When Ti5C4H in #87 is calculated with DFT-r2SCAN, the phonon-limited resistivity at 300 K along the most conductive direction (r2SCAN) is 25.37 μΩ cm, the r2SCAN electrical resistivity anisotropy ratio (max/min) is 1.45, the r2SCAN electron-phonon resistivity at 77 K in the Ziman approximation is 1.45 μΩ cm, the phonon-limited temperature coefficient of resistivity α (r2SCAN, 300 K) is 0.508 % per K, the Drude momentum relaxation time at T = 300 K calculated with r²SCAN is 13.3 fs and the r2SCAN plasma frequency is 3.60 eV.

When GaGeSe in P3m1 is calculated with r²SCAN+D4, the ρ is 5.09 g/cm3 and the ΔE vs. competing phases is 7 meV atom⁻¹.

When PtPb in #194 is calculated with isotropic Eliashberg theory in PBEsol, the superconducting transition temperature from isotropic Eliashberg theory is 2.7 K.

We ran PBEsol, for the best-conducting or the mean polarisation on PdPt2Al6 in #164 (wavelength: 532, thickness: 10) and found that its Epl of the lowest plasmon mode (best-conducting or average polarization) is 2.80 eV.

We ran DFT-r2SCAN on Sc3ZrC3O in #47 and found that its G is 126 GPa and its Young's modulus (Y) is 309 GPa.

We ran DFT-PBEsol on Cs3AgAl4O8 in P-1 and found that its G is 10 GPa and its Young's modulus (Y) is 26 GPa.

When ilmenite-type CuVO3 in R-3 (temperature: 300) is calculated with r²SCAN+U, the largest principal value of the r2SCAN+U BTE lattice thermal conductivity tensor at 300 K is 4.40 W/m·K, the average lattice thermal conductivity of the isotopically pure crystal at 300 K (BTE, r2SCAN+U) is 3.73 W/m·K, the four-phonon contribution to the total scattering rate of heat-carrying phonons at 300 K (BTE, r2SCAN+U) is 20.0 %, the thermal-conductivity-weighted median phonon mean free path Λ50 at 300 K (Boltzmann transport, r2SCAN with Hubbard U) is 17.2 nm, the BTE-calculated LTC along the a axis at 300 K using r2SCAN+U is 4.40 W/m·K and the lattice contribution to the thermal conductivity along b at 300 K (Peierls–Boltzmann equation, r2SCAN with a Hubbard U correction) is 4.40 W/m·K.

We ran PBEsol, with HSE06's band energies on ordered In1.5Ga0.5O3 in #148 and found that its μ(m*_DOS/m0)^(3/2) for electrons is 52 cm2/V·s and its electron mobility along [001] (tetragonal) or [0001] (trigonal or hexagonal) is 440 cm2/V·s.

We ran anisotropic Eliashberg theory in r²SCAN on PdAuH in R3m and found that its r2SCAN superconducting critical temperature from the anisotropic Eliashberg equations is 0.0 K.

We ran DFT-HSE06 on 2H-LiTaS2 (temperature: 300) and found that its HSE06 κph(300 K) along the crystallographic c axis from the Peierls–Boltzmann equation is 2.26 W/m·K.

We ran Meep, on r²SCAN with the gap of HSE06 on SrCaSbBr in R3m and found that its wire-grid polarizer extinction ratio at 193 nm is 21.6 dB and its wire-grid polarizer transmittance at 193 nm is 27 %.

When MgScGaS4 in Pnma (no spin) is calculated with DFT-r2SCAN, the atomic volume is 20.7 Å^3/atom.

When CaIr6Si4 in #187 is calculated with DFT-r2SCAN, the G is 111 GPa and the Young's modulus (Y) is 289 GPa.

We ran r²SCAN+rVV10 on CuMgInTe3 in #8 and found that its atomic volume is 31.0 Å^3/atom.

When Ga3Al5O12 in P1 (temperature: 300) is calculated with DFT-r2SCAN, the lattice thermal conductivity κL in the c direction at 300 K from the phonon BTE with the r2SCAN functional is 19.74 W/m·K.

When the (21-3) surface plane of Pt6Si5 in #11 is calculated with DFT-r2SCAN, the specific surface energy is 1.58 J/m2.